r2SCAN run on monoclinic CrMn₃ (Cm, #8) finished: largest atomic moment = 3.72 μB, magnetisation = 0.95 T, size of the spin polarisation at Fermi level = 36 %